Calculated properties

Calculations on TiTa2O6 (C2/m) with r2SCAN+U yield a principal EFG component V$_{zz}$ at the Ti site of 3.60 ×10²¹ V/m², an electric field gradient asymmetry η at the titanium nucleus of 0.17, a Ti quadrupolar coupling constant C$_Q$ (absolute value) of 21.5 MHz and a highest nuclear quadrupole resonance frequency of titanium of 4.60 MHz. With r²SCAN, we obtain for CaLaAg$_4$ (No. 44) a principal EFG component V$_{zz}$ at the Ca site of -0.28 ×10²¹ V/m², an electric field gradient asymmetry η at the calcium nucleus of 0.03, a Ca quadrupolar coupling constant C$_Q$ (absolute value) of 0.275 MHz, a highest nuclear quadrupole resonance frequency of calcium of 0.059 MHz, a principal EFG component V$_{zz}$ at the La site of -3.39 ×10²¹ V/m² and an electric field gradient asymmetry η at the lanthanum nucleus of 0.33. With r²SCAN, we obtain for FeRuRh$_4$ (No. 47) a principal EFG component V$_{zz}$ at the Fe site of 1.51 ×10²¹ V/m², an electric field gradient asymmetry η at the iron nucleus of 0.28, a principal EFG component V$_{zz}$ at the Ru site of 2.28 ×10²¹ V/m², an electric field gradient asymmetry η at the ruthenium nucleus of 0.98, a Ru quadrupolar coupling constant C$_Q$ (absolute value) of 25.4 MHz and a highest nuclear quadrupole resonance frequency of ruthenium of 6.74 MHz. With r²SCAN, we obtain for CaIr2Ga2 (P4/nmm) a principal EFG component V$_{zz}$ at the Ca site of 0.09 ×10²¹ V/m², an electric field gradient asymmetry η at the calcium nucleus of 0.00, a Ca quadrupolar coupling constant C$_Q$ (absolute value) of 0.087 MHz and a highest nuclear quadrupole resonance frequency of calcium of 0.019 MHz.